Computed values

When MoO2Cl2 adsorbed on a full inhibitor layer of butanethiol (bound by BuSH → C4H9S* + ½ H2; 6.1 per nm²) on pristine Cu(111) (lateral cell area: 1.48 nm²) is calculated with rev-vdW-DF2//r²SCAN+rVV10 (remark: not checked against measurements), the molecular adsorption energy (negative if bound) is -0.50 eV.
When the gas-phase reaction GeF4(thf) → GeF4 + THF (thf: tetrahydrofuran) is calculated with ωB97M-V//PBE0-D3(BJ) (remark: not checked against measurements), the bond dissociation enthalpy at 298 K is 58.0 kJ/mol, the Gibbs energy of reaction at 298 K and 1 bar is 12 kJ/mol, the Gibbs energy of reaction at 500 K and 1 bar is -20 kJ/mol and the Gibbs energy of reaction at 700 K and 1 bar is -52 kJ/mol.